Calculated properties

## 4H-silicon carbide, defect pair of a P atom occupying a Si lattice site and a C interstitial, 4H polytype, charge -1, on the Si site with 4 C at 1.89 to 1.90 Å, atom: P with 4 C at 1.62 to 1.83 Å, part of the defect
r2SCAN ΔSCF results
remark: such values missed their lab check, which had only other elements
P 2p binding energy minus that of phosphorus substituting for silicon in charge state +1: -2.04 eV
initial-state term of ΔE_B(P 2p) (reference: P on the Si site, defect charge +1): -1.99 eV
final-state contribution to the P 2p core-level shift relative to P on the Si site in charge state +1: -0.05 eV

## GaP (gallium phosphide), P-on-Ga antisite, charge +2, atom: P with 4 P at 2.24 Å, part of the defect
r2SCAN ΔSCF results
remark: such values missed their lab check, which had only other elements; less sure, as charge may have moved towards the hole
P 2p core-level shift relative to the perfect crystal: 3.59 eV
final-state term of the P 2p CLS (referenced to the defect-free bulk): -0.04 eV